{"formula": "NiAs-type titanium(II) telluride", "sg": "P6₃/mmc, hexagonal", "case": "at 1.5 GPa", "xc": "GGA-PBEsol", "near-Fermi-level density of states (DOS, window half-width ≈ 0.2 eV) [states/eV per atom]": 0.609, "mean carrier speed at the Fermi energy [10⁵ m/s]": 2.153}
{"formula": "Co₃Zn₂Pb", "sg": "P3̄m1, trigonal", "xc": "GGA-PBEsol", "near-Fermi-level density of states (DOS, window half-width ≈ 0.2 eV) [states/eV per atom]": 0.514}
{"formula": "TiSb₃P", "sg": "Pm, monoclinic", "case": "[010] axis strained uniaxially by +1%", "xc": "r²SCAN+SOC", "near-Fermi-level density of states (DOS, window half-width ≈ 0.2 eV) [states/eV per atom]": 0.596}
{"formula": "NbSn₂S₆", "sg": "C2/m, monoclinic", "case": "[001] axis strained uniaxially by -1.5%", "xc": "rev-vdW-DF2", "near-Fermi-level density of states (DOS, window half-width ≈ 0.2 eV) [states/eV per atom]": 0.239, "strain-induced change in total energy [meV atom⁻¹]": 0.679, "tension-positive uniaxial stress [GPa]": -0.561}
{"formula": "IrPtGe₂Si₂", "sg": "R3̄m, rhombohedral", "case": "at the lattice parameters of IrNiGe₂Si₂", "xc": "GGA-PBEsol", "near-Fermi-level density of states (DOS, window half-width ≈ 0.2 eV) [states/eV per atom]": 0.200}
{"formula": "Nb₃CrN₄", "sg": "R3̄m, rhombohedral", "xc": "SCAN+rVV10", "remark": "doubtful", "near-Fermi-level density of states (DOS, window half-width ≈ 0.2 eV) [states/eV per atom]": 0.408, "largest local spin magnetic moment μ_spin [μB]": 2.482}
{"formula": "RuCu₅Pd₃", "sg": "Imm2, orthorhombic", "xc": "r²SCAN", "near-Fermi-level density of states (DOS, window half-width ≈ 0.2 eV) [states/eV per atom]": 0.668, "spin polarisation of the electronic states near the Fermi level [%]": -48.18, "largest local spin magnetic moment μ_spin [μB]": 1.869}
{"formula": "W₂TaS₄Te₂", "sg": "P3m1, trigonal", "xc": "DFT-LDA", "near-Fermi-level density of states (DOS, window half-width ≈ 0.2 eV) [states/eV per atom]": 0.350}